Relaxed structures from a DFT study of these cases:
- an O vacancy with added NH near the interface of amorphous HfO2 on amorphous InGa3Zn2O8
- an O vacancy near the interface of amorphous HfO2 on amorphous InGa3Zn2O8

They can include metastable forms and reference structures, such as a clean host or a free molecule. Learned potentials proposed many of the starting structures, and made any amorphous part.

A periodic cell (Ga30HHf40In10NO159Zn20, charge +5, net moment 1 μB), relaxed in r2SCAN:
261
Lattice="11 0 0 0 11 0 0 0 25.96" pbc="T T T"
O 6.388 8.351 0.005
Ga 0.906 4.913 0.205
O 0.623 1.413 0.497
Ga 1.874 9.375 0.581
O 4.585 5.736 0.737
O 4.461 10.937 0.65
O 0.663 8.008 0.795
O 3.509 8.458 0.921
Zn 4.879 1.854 0.965
In 9.706 2.417 1.05
O 10.317 5.854 0.962
O 7.733 9.944 1.371
O 1.897 5.589 1.672
O 7.292 5.857 1.711
Zn 7.321 0.826 1.809
Zn 7.191 7.949 1.805
In 9.815 9.844 1.913
O 1.029 10.361 1.94
Zn 5.8 4.57 2.035
O 3.244 1.95 2.099
O 6.289 2.616 2.134
Ga 4.617 9.763 2.114
Ga 1.448 1.325 2.205
Zn 2.75 3.838 2.34
Ga 0.548 6.82 2.314
In 3.528 6.797 2.439
O 9.178 7.797 2.358
O 9.362 0.885 2.526
O 8.984 3.685 2.527
O 0.884 3.148 2.591
Ga 9.011 5.55 2.55
O 5.367 8.08 2.803
O 5.849 0.05 3.077
O 4.233 4.739 3.289
O 1.734 7.872 3.266
O 3.387 10.153 3.431
Zn 7.614 2.918 3.593
O 10.694 5.772 3.595
Zn 4.104 0.999 3.665
Ga 1.53 9.714 3.715
O 1.212 0.746 4.074
Ga 0.423 4.141 4.093
O 10.357 9.648 4.088
O 8.267 6.011 4.291
In 9.151 7.903 4.528
In 10.125 0.836 4.55
Ga 6.807 10.603 4.564
O 3.739 6.886 4.653
Ga 5.596 7.8 4.655
O 7.197 8.834 4.731
O 8.098 0.872 5.083
O 10.389 2.968 5.104
Ga 3.763 5.011 5.089
O 6.777 3.506 5.151
O 1.928 4.628 5.152
O 3.737 1.898 5.262
Ga 7.383 5.148 5.614
O 1.752 9.449 5.595
O 5.992 6.338 5.692
Ga 2.84 8.02 5.788
In 1.982 1.119 6.041
O 5.932 0.156 6.104
Zn 5.226 2.716 6.091
O 4.626 8.63 6.285
O 9.851 7.81 6.508
O 10.832 0.305 6.601
Zn 0.062 9.304 6.56
O 4.329 4.384 6.758
Ga 7.53 1.01 6.878
Ga 10.549 3.217 6.916
Zn 1.683 5.091 7.054
Ga 4.721 10.275 7.12
O 2.124 7.123 7.208
O 1.241 2.578 7.347
O 8.124 5.198 7.344
Zn 5.78 7.216 7.348
O 10.777 4.976 7.375
O 3.066 10.982 7.513
O 6.389 2.26 7.628
Ga 9.589 6.374 7.613
O 9.193 2.215 7.726
O 8.293 10.691 8.007
Ga 9.989 0.486 8.308
O 7.251 7.645 8.483
In 7.761 3.559 8.68
Ga 4.383 4.453 8.662
O 0.291 9.811 8.659
O 4.656 6.512 8.775
O 5.619 10.257 8.75
O 2.526 4.938 8.884
Ga 2.899 7.026 8.852
Ga 2.112 10.373 8.964
Zn 1.943 2.615 9.118
Ga 7.353 9.372 9.06
Zn 5.511 1.356 9.226
O 3.979 2.697 9.348
O 10.034 6.952 9.391
O 6.092 4.507 9.672
O 3.18 8.997 9.654
Ga 10.492 8.688 9.958
O 1.991 0.81 10.102
O 7.261 1.838 10.062
O 9.975 0.914 10.235
In 6.309 6.616 10.203
O 0.567 3.522 10.251
O 1.823 6.899 10.316
O 8.804 9.42 10.383
O 8.743 4.198 10.55
Ga 1.499 5.075 10.65
Ga 4.735 9.818 10.577
Ga 9.409 5.9 10.843
O 6.308 8.823 10.801
O 5.002 0.566 11.011
Ga 8.256 0.652 11.036
Zn 0.677 0.172 11.331
O 0.666 9.178 11.35
In 3.707 2.146 11.445
Zn 6.808 3.293 11.419
In 10.105 2.756 11.467
O 7.991 6.823 11.507
Ga 2.299 8.233 11.535
O 2.731 4.143 11.704
O 4.926 6.452 11.787
O 10.928 5.776 11.909
Ga 7.9 8.709 12.059
O 3.813 9.165 12.193
O 8.215 2.164 12.469
O 5.21 3.445 12.543
Ga 4.129 4.998 12.461
O 7.953 10.641 12.536
O 0.037 1.044 12.909
O 2.135 6.934 12.894
O 2.979 0.974 12.97
Zn 5.216 7.864 13.022
O 9.647 8.443 13.258
N 10.994 3.873 13.392
Hf 0.088 6.986 13.621
O 6.922 8.343 13.64
Zn 9.939 10.323 13.622
O 1.075 3.609 13.683
H 6.879 5.099 13.689
Zn 3.957 10.328 13.759
Hf 7.395 1.067 14.109
O 3.914 5.321 14.318
Hf 1.642 1.152 14.404
O 9.474 5.963 14.496
O 6.856 4.745 14.587
Zn 8.285 7.457 14.579
O 1.251 8.471 14.577
Hf 2.835 7.054 14.81
O 4.462 8.211 14.848
O 5.67 10.617 14.9
O 5.856 2.034 15.025
O 8.722 2.434 15.12
O 0.189 10.807 15.146
Hf 4.994 3.814 15.163
O 1.078 5.908 15.153
O 8.557 10.889 15.156
O 2.777 10.805 15.409
O 3.24 2.513 15.476
Hf 8.829 4.399 15.587
O 0.604 2.194 15.854
Hf 9.854 1.091 16.206
Hf 5.966 8.928 16.194
Hf 4.57 0.793 16.298
O 7.654 7.728 16.382
Hf 1.005 9.427 16.416
O 2.318 7.617 16.754
O 10.55 7.926 16.782
O 10.452 4.418 16.864
O 5.039 4.119 17.076
O 7.715 4.724 17.078
Hf 0.616 6.202 17.107
Hf 1.966 2.945 17.18
O 4.619 9.954 17.334
O 5.176 7.429 17.436
O 10.184 10.424 17.532
O 5.947 1.297 17.675
O 1.98 4.811 17.943
Hf 8.867 8.588 17.905
O 7.24 9.813 17.88
O 3.435 1.787 17.95
O 9.396 1.95 17.961
Hf 6.54 5.989 17.98
O 2.079 10.056 17.978
Hf 3.47 8.263 18.417
O 0.906 1.967 18.572
Hf 5.285 2.941 18.866
Hf 10.277 3.686 18.928
O 8.021 6.978 18.887
O 10.747 5.792 18.951
O 1.553 7.644 19.134
Hf 10.13 0.532 19.306
Hf 6.536 0.16 19.371
Hf 2.737 0.456 19.448
O 5.947 4.881 19.462
O 3.74 6.519 19.617
O 10.002 8.449 19.599
O 6.968 2.232 19.839
O 8.755 4.483 19.888
O 4.705 1.026 20.027
Hf 1.761 5.75 19.994
O 3.537 9.569 20.027
O 8.45 10.853 20.143
O 0.797 10.822 20.208
O 4.132 3.486 20.437
O 0.751 3.971 20.381
O 9.917 2.163 20.543
Hf 9.405 6.425 20.454
Hf 0.748 8.803 20.668
O 6.233 9.838 20.977
O 2.393 1.624 21.149
Hf 4.694 5.372 21.204
Hf 7.75 3.369 21.374
O 0.336 6.795 21.358
O 8.185 7.683 21.464
Hf 0.61 2.339 21.644
O 2.647 5.655 21.778
Hf 4.428 9.097 21.89
Hf 8.126 9.644 21.907
O 6.6 4.931 21.952
O 5.325 7.22 21.997
O 10.287 9.524 22.011
Hf 4.26 2.076 22.057
O 2.317 8.487 22.056
O 9.05 5.377 22.262
O 4.256 0.011 22.53
O 6.286 2.217 22.485
O 4.251 4.032 22.908
O 8.761 2.788 23.029
Hf 7.231 6.652 22.955
Hf 1.695 6.835 23.144
O 0.568 3.517 23.212
O 0.462 0.977 23.3
O 7.226 8.707 23.534
O 8.703 10.784 23.55
Hf 10.695 10.206 23.845
O 3.222 1.77 24.047
Hf 9.679 4.415 23.953
O 0.399 8.272 24.01
O 4.29 8.945 24.028
Hf 7.16 2.176 24.415
O 3.167 6.38 24.423
O 0.362 5.833 24.511
O 5.861 5.966 24.481
O 6.112 0.32 24.63
O 8.641 6.423 24.58
Hf 3.977 10.896 24.577
Hf 1.327 2.203 24.756
Hf 4.195 4.49 24.825
O 1.956 10.397 25.022
O 8.102 3.877 25.164
Hf 7.523 9.985 25.213
O 5.479 3.007 25.391
Hf 10.245 7.39 25.435
Hf 4.701 7.486 25.381
O 10.736 3.529 25.569
O 2.395 3.842 25.586
O 9.634 9.408 25.553
Zn 7.288 5.489 25.811
O 8.219 1.209 25.912

A periodic cell (Ga30HHf40In10NO159Zn20, charge +4, net moment 2 μB), relaxed in r2SCAN:
261
Lattice="11 0 0 0 11 0 0 0 25.96" pbc="T T T"
Ga 0.91 4.914 0.194
O 0.628 1.421 0.493
Ga 1.873 9.384 0.573
O 4.46 10.945 0.648
O 4.585 5.746 0.733
O 0.653 8.025 0.795
O 3.507 8.463 0.911
Zn 4.875 1.86 0.964
In 9.71 2.422 1.047
O 10.322 5.862 0.957
O 7.734 9.947 1.361
O 1.899 5.592 1.662
O 7.289 5.862 1.713
Zn 7.323 0.828 1.802
Zn 7.186 7.955 1.798
In 9.815 9.844 1.901
O 1.032 10.37 1.937
Zn 5.795 4.574 2.025
O 3.244 1.955 2.106
O 6.292 2.619 2.127
Ga 4.615 9.769 2.108
Ga 1.447 1.328 2.204
Zn 2.747 3.843 2.346
Ga 0.548 6.819 2.304
In 3.529 6.803 2.429
O 9.167 7.795 2.359
O 9.361 0.888 2.521
O 8.983 3.692 2.523
O 0.881 3.151 2.586
Ga 9.009 5.559 2.551
O 5.365 8.087 2.798
O 5.848 0.054 3.076
O 4.235 4.747 3.284
O 1.732 7.875 3.254
O 3.384 10.151 3.427
Zn 7.612 2.926 3.588
O 10.696 5.773 3.589
Zn 4.096 0.996 3.673
Ga 1.524 9.716 3.712
O 1.211 0.748 4.077
Ga 0.419 4.14 4.091
O 10.352 9.652 4.069
O 8.271 6.009 4.301
In 9.147 7.91 4.527
In 10.122 0.827 4.551
O 3.734 6.897 4.646
Ga 6.803 10.611 4.569
Ga 5.589 7.809 4.652
O 7.192 8.84 4.726
O 8.096 0.874 5.087
O 10.389 2.957 5.095
O 6.764 3.511 5.141
O 1.935 4.621 5.133
Ga 3.77 5.022 5.086
O 3.731 1.887 5.273
Ga 7.375 5.148 5.62
O 1.737 9.446 5.588
O 5.983 6.34 5.683
Ga 2.837 8.027 5.791
O 5.93 0.16 6.109
In 1.972 1.121 6.057
Zn 5.219 2.715 6.099
O 4.622 8.642 6.28
O 9.847 7.815 6.5
O 10.823 0.309 6.615
Zn 0.067 9.304 6.593
O 4.324 4.385 6.752
Ga 7.527 1.02 6.888
Ga 10.534 3.205 6.91
Zn 1.683 5.057 7.042
Ga 4.723 10.282 7.135
O 2.108 7.119 7.192
O 10.768 4.973 7.319
O 8.111 5.196 7.35
Zn 5.768 7.224 7.341
O 1.232 2.589 7.358
O 3.056 10.966 7.51
O 6.383 2.269 7.634
Ga 9.587 6.366 7.591
O 9.174 2.218 7.72
O 8.284 10.697 8.015
Ga 9.973 0.494 8.332
O 7.223 7.668 8.477
In 7.756 3.559 8.711
Ga 4.37 4.446 8.666
O 0.299 9.796 8.659
O 4.641 6.511 8.756
Ga 2.874 6.971 8.836
O 5.613 10.291 8.765
O 2.509 4.935 8.867
Ga 2.12 10.372 8.98
Ga 7.356 9.385 9.086
Zn 5.493 1.37 9.246
Zn 1.91 2.64 9.153
O 3.963 2.697 9.354
O 10.028 6.919 9.358
O 6.077 4.522 9.671
O 3.192 9.012 9.686
Ga 10.515 8.64 9.95
O 1.968 0.819 10.095
O 7.228 1.873 10.083
O 9.949 0.948 10.236
In 6.284 6.635 10.192
O 0.544 3.537 10.297
O 1.81 6.911 10.299
O 8.834 9.36 10.372
O 8.728 4.184 10.596
Ga 4.733 9.843 10.604
Ga 1.452 5.103 10.716
Ga 9.392 5.899 10.83
O 6.316 8.857 10.798
O 4.984 0.593 11.049
Ga 8.256 0.743 11.086
Zn 0.604 0.153 11.257
O 0.676 9.168 11.335
In 3.701 2.189 11.478
Zn 6.818 3.337 11.457
O 7.964 6.805 11.486
Ga 2.317 8.238 11.524
In 10.139 2.827 11.632
O 2.773 4.182 11.653
O 4.901 6.52 11.77
O 10.918 5.842 11.862
Ga 7.924 8.687 12.037
O 3.811 9.191 12.225
O 8.18 2.16 12.511
Ga 4.125 5.057 12.454
O 7.981 10.63 12.523
O 5.223 3.51 12.58
O 10.974 0.967 12.862
O 2.169 6.909 12.867
O 2.968 1.046 13.022
Zn 5.229 7.904 13.041
O 9.657 8.377 13.23
Hf 0.112 6.942 13.603
O 6.957 8.332 13.623
Zn 9.88 10.256 13.594
N 10.86 3.634 13.656
O 1.064 3.352 13.777
H 7.005 5.052 13.758
Zn 3.896 10.391 13.759
Hf 7.347 1.005 14.141
Hf 1.485 1.196 14.329
O 3.975 5.358 14.313
O 9.517 5.943 14.514
O 1.291 8.467 14.542
O 6.974 4.668 14.643
Zn 8.287 7.406 14.577
Hf 2.861 7.064 14.793
O 4.503 8.188 14.882
O 5.623 10.604 14.91
O 5.777 1.996 14.973
Hf 5.027 3.818 15.122
O 0.102 10.741 15.089
O 8.629 2.323 15.191
O 1.129 5.916 15.166
O 8.465 10.771 15.183
O 2.713 10.86 15.402
O 3.263 2.626 15.575
Hf 9.027 4.297 15.55
O 0.567 1.984 15.985
Hf 9.774 0.969 16.231
Hf 5.973 8.944 16.222
Hf 4.495 0.822 16.284
O 7.647 7.695 16.378
Hf 1.048 9.449 16.366
O 2.36 7.645 16.742
O 10.59 7.931 16.766
O 10.718 4.277 16.853
O 5.302 4.19 17.026
O 8.058 4.772 17.11
Hf 0.695 6.228 17.121
Hf 1.871 2.983 17.171
O 4.607 9.959 17.358
O 5.222 7.428 17.474
O 5.912 1.304 17.65
O 10.174 10.398 17.57
Hf 6.617 5.928 17.868
Hf 8.884 8.556 17.884
O 7.26 9.81 17.878
O 3.401 1.846 17.964
O 9.388 1.929 17.971
O 2.069 4.852 17.983
O 2.061 10.076 17.979
Hf 3.497 8.271 18.416
O 0.902 1.989 18.666
Hf 5.29 2.966 18.832
Hf 10.242 3.686 18.913
O 10.721 5.784 18.902
O 8.033 6.97 18.877
O 1.551 7.622 19.096
Hf 6.516 0.162 19.345
Hf 10.125 0.54 19.324
Hf 2.71 0.494 19.432
O 5.962 4.918 19.414
O 10.009 8.442 19.592
O 3.747 6.558 19.651
O 6.949 2.242 19.815
O 8.746 4.491 19.916
O 4.692 1.027 20.016
Hf 1.766 5.744 19.989
O 3.498 9.575 20.033
O 8.427 10.873 20.149
O 0.792 10.833 20.233
O 4.162 3.501 20.423
O 0.706 4.002 20.389
Hf 9.404 6.431 20.437
O 9.878 2.173 20.563
Hf 0.767 8.803 20.632
O 6.219 9.833 20.955
O 2.395 1.652 21.157
Hf 4.717 5.392 21.169
O 0.346 6.799 21.337
Hf 7.754 3.349 21.363
O 8.175 7.686 21.448
Hf 0.602 2.355 21.623
O 2.656 5.641 21.772
O 6.616 4.932 21.929
Hf 4.42 9.1 21.874
Hf 8.12 9.645 21.884
Hf 4.266 2.082 22.035
O 5.331 7.226 22.007
O 10.285 9.517 21.99
O 2.314 8.481 22.053
O 9.063 5.41 22.28
O 4.258 0.014 22.523
O 6.293 2.207 22.481
O 4.266 4.032 22.896
Hf 7.238 6.654 22.945
O 8.756 2.796 23.036
Hf 1.694 6.83 23.122
O 0.562 3.517 23.206
O 0.457 0.98 23.288
O 7.227 8.711 23.525
O 8.701 10.785 23.531
Hf 10.688 10.206 23.816
Hf 9.677 4.421 23.949
O 3.225 1.775 24.043
O 0.401 8.273 24
O 4.287 8.951 24.02
Hf 7.16 2.185 24.415
O 3.165 6.381 24.414
O 0.363 5.836 24.504
O 5.861 5.965 24.475
O 6.114 0.325 24.63
O 8.634 6.439 24.592
Hf 3.981 10.903 24.567
Hf 1.327 2.2 24.743
Hf 4.195 4.491 24.804
O 1.962 10.407 25.017
O 8.1 3.887 25.165
Hf 7.524 9.984 25.198
O 5.476 3.013 25.39
Hf 10.248 7.396 25.423
Hf 4.698 7.488 25.365
O 9.633 9.414 25.538
O 10.736 3.532 25.565
O 2.395 3.844 25.571
Zn 7.285 5.5 25.81
O 8.223 1.216 25.905
O 6.385 8.355 25.957

A periodic cell (Ga30HHf40In10NO159Zn20, charge +6), relaxed in r2SCAN:
261
Lattice="11 0 0 0 11 0 0 0 25.96" pbc="T T T"
O 6.413 8.345 0
Ga 0.922 4.92 0.202
O 0.626 1.399 0.5
Ga 1.89 9.37 0.586
O 4.612 5.732 0.73
O 4.5 10.923 0.654
O 0.677 8.004 0.806
O 3.526 8.451 0.927
Zn 4.902 1.845 0.96
O 10.331 5.854 0.961
In 9.725 2.399 1.051
O 7.743 9.94 1.376
O 1.914 5.582 1.673
O 7.311 5.847 1.702
Zn 7.334 0.816 1.816
Zn 7.205 7.94 1.807
In 9.824 9.834 1.926
O 1.037 10.347 1.948
Zn 5.827 4.554 2.024
O 3.256 1.928 2.086
O 6.309 2.599 2.136
Ga 4.635 9.747 2.12
Ga 1.459 1.305 2.207
Zn 2.763 3.819 2.312
Ga 0.571 6.811 2.321
In 3.551 6.779 2.439
O 9.189 7.789 2.357
O 9.374 0.873 2.54
O 9.015 3.676 2.52
Ga 9.033 5.54 2.536
O 0.903 3.127 2.59
O 5.382 8.059 2.809
O 5.864 0.03 3.084
O 4.255 4.708 3.27
O 1.76 7.851 3.283
O 3.398 10.138 3.431
Zn 4.121 0.985 3.647
Zn 7.646 2.91 3.578
O 10.715 5.759 3.596
Ga 1.547 9.693 3.717
O 1.219 0.721 4.077
Ga 0.435 4.119 4.083
O 10.375 9.618 4.108
O 8.284 5.985 4.277
In 9.166 7.872 4.531
In 10.137 0.813 4.563
Ga 6.819 10.566 4.564
O 3.765 6.843 4.657
Ga 5.617 7.763 4.659
O 7.214 8.8 4.737
O 8.115 0.817 5.097
O 10.405 2.953 5.11
O 1.951 4.602 5.139
Ga 3.791 4.962 5.069
O 6.833 3.465 5.156
O 3.756 1.856 5.26
Ga 7.419 5.118 5.608
O 1.775 9.421 5.602
O 6.034 6.311 5.698
Ga 2.855 7.98 5.781
In 2.01 1.053 6.029
Zn 5.271 2.656 6.049
O 5.94 0.105 6.113
O 4.641 8.578 6.298
O 9.868 7.759 6.52
Zn 0.068 9.261 6.541
O 10.85 0.256 6.615
O 4.409 4.337 6.719
Ga 7.539 0.955 6.879
Ga 10.581 3.179 6.922
Zn 1.694 5.084 7.012
Ga 4.727 10.223 7.122
O 2.133 7.098 7.22
O 1.274 2.527 7.323
O 8.165 5.164 7.338
O 10.816 4.93 7.439
Zn 5.822 7.168 7.358
O 3.074 10.927 7.531
O 6.395 2.209 7.622
Ga 9.627 6.334 7.633
O 9.213 2.169 7.707
O 8.294 10.63 8.006
Ga 9.991 0.438 8.306
O 7.277 7.582 8.529
In 7.785 3.504 8.638
Ga 4.469 4.373 8.605
O 0.278 9.723 8.66
O 2.635 4.875 8.78
O 4.684 6.48 8.783
O 5.613 10.181 8.768
Ga 2.936 7.025 8.852
Ga 2.083 10.272 8.942
Zn 1.997 2.42 9.066
Ga 7.35 9.322 9.051
Zn 5.517 1.285 9.223
O 4.004 2.637 9.357
O 10.065 6.925 9.46
O 6.133 4.467 9.649
O 3.158 8.896 9.643
O 7.263 1.771 10.034
Ga 10.473 8.706 10.013
O 2.009 0.698 10.085
O 9.953 0.835 10.195
O 0.667 3.45 10.224
In 6.275 6.574 10.239
O 1.895 6.718 10.367
O 8.762 9.385 10.421
O 8.801 4.125 10.491
Ga 1.804 4.858 10.458
Ga 4.71 9.739 10.588
Ga 9.312 5.851 10.784
O 6.271 8.74 10.845
O 5.012 0.476 11.028
Ga 8.254 0.583 11.01
In 10.163 2.597 11.387
Zn 6.851 3.233 11.362
O 0.697 9.097 11.399
In 3.752 2.051 11.471
Zn 1.045 0.084 11.612
O 7.973 6.778 11.572
Ga 2.288 8.09 11.57
O 2.799 4.03 11.778
O 4.921 6.334 11.858
O 10.752 5.654 12.134
Ga 7.853 8.717 12.098
O 3.772 9.073 12.193
O 8.219 2.139 12.445
O 5.274 3.3 12.492
Ga 4.22 4.841 12.577
O 7.915 10.64 12.55
N 10.868 4.358 12.68
O 2.772 0.791 12.845
O 0.014 1.144 12.872
O 2.034 6.888 12.997
Zn 5.196 7.803 13.028
O 9.615 8.524 13.33
H 6.958 5.173 13.361
O 0.736 4.222 13.454
Zn 9.86 10.447 13.633
O 6.866 8.371 13.682
Hf 0.078 7.159 13.817
Zn 3.839 10.192 13.829
Hf 7.34 1.167 14.077
O 6.904 4.951 14.297
Hf 1.649 1.257 14.446
O 3.977 5.269 14.428
O 9.471 5.995 14.504
Zn 8.205 7.426 14.577
O 1.292 8.559 14.618
O 4.406 8.249 14.84
Hf 2.836 6.997 14.876
O 5.633 10.706 14.876
O 8.545 0.07 15.141
O 5.874 2.187 15.099
O 8.697 2.617 15.101
O 0.173 10.953 15.149
O 1.028 5.994 15.288
O 3.183 2.381 15.386
Hf 5.267 4.022 15.416
O 2.714 10.807 15.432
Hf 8.648 4.536 15.594
O 0.6 2.407 15.854
Hf 9.863 1.283 16.187
Hf 5.949 9.003 16.174
Hf 4.542 0.862 16.288
O 7.619 7.722 16.409
Hf 1.023 9.572 16.416
O 6.92 4.704 16.682
O 10.518 8.051 16.715
O 2.312 7.671 16.769
O 10.059 4.721 16.979
Hf 2.135 3.004 17.16
O 4.389 3.873 17.181
Hf 0.565 6.361 17.229
O 4.585 9.971 17.288
O 5.157 7.471 17.451
O 10.175 10.539 17.499
O 5.92 1.331 17.685
O 7.213 9.852 17.843
Hf 8.887 8.69 17.893
O 3.381 1.632 17.955
O 9.379 2.059 17.953
O 1.793 4.818 17.966
Hf 6.551 6.158 18.023
O 2.044 10.054 18.042
Hf 3.439 8.3 18.432
O 0.898 2.075 18.544
O 8.116 6.998 18.847
Hf 5.219 2.941 18.905
Hf 10.365 3.739 18.922
O 10.77 5.847 19.052
O 1.516 7.649 19.109
Hf 10.135 0.614 19.283
Hf 6.543 0.21 19.376
O 5.877 4.921 19.356
Hf 2.728 0.46 19.508
O 3.714 6.556 19.628
O 10.009 8.523 19.571
O 6.971 2.266 19.833
O 8.761 4.51 19.841
Hf 1.753 5.776 20.049
O 3.552 9.596 20.037
O 4.712 1.073 20.058
O 8.466 10.879 20.109
O 0.767 10.884 20.234
O 9.909 2.222 20.542
O 4.096 3.518 20.462
O 0.77 4.006 20.452
Hf 9.412 6.426 20.49
Hf 0.728 8.844 20.675
O 6.243 9.871 20.967
O 2.398 1.647 21.186
Hf 4.694 5.397 21.204
Hf 7.798 3.378 21.356
O 0.342 6.846 21.391
O 8.171 7.699 21.439
Hf 0.604 2.345 21.667
O 2.666 5.697 21.816
O 6.619 4.96 21.872
Hf 4.437 9.117 21.904
Hf 8.128 9.663 21.901
O 5.333 7.239 21.989
O 2.323 8.528 22.047
O 10.285 9.523 22.021
Hf 4.272 2.101 22.09
O 9.058 5.368 22.257
O 4.271 0.028 22.54
O 6.308 2.247 22.482
O 4.281 4.062 22.916
Hf 7.234 6.662 22.949
O 8.791 2.793 23.029
O 0.588 3.516 23.236
Hf 1.716 6.881 23.173
O 0.472 0.979 23.317
O 7.238 8.716 23.521
O 8.705 10.798 23.545
Hf 10.69 10.218 23.858
Hf 9.698 4.417 23.966
O 0.416 8.299 24.036
O 4.302 8.95 24.031
O 3.247 1.785 24.063
Hf 7.183 2.179 24.41
O 3.176 6.392 24.449
O 0.377 5.848 24.512
O 5.877 5.973 24.463
O 6.128 0.329 24.625
O 8.658 6.431 24.567
Hf 3.994 10.903 24.59
Hf 1.344 2.203 24.771
Hf 4.21 4.493 24.839
O 1.985 10.409 25.041
O 8.117 3.882 25.161
Hf 7.532 9.991 25.218
O 5.499 3.013 25.394
Hf 10.252 7.396 25.446
Hf 4.717 7.49 25.386
O 10.752 3.53 25.579
O 2.413 3.841 25.603
O 9.637 9.413 25.556
Zn 7.301 5.499 25.8
O 8.235 1.205 25.913
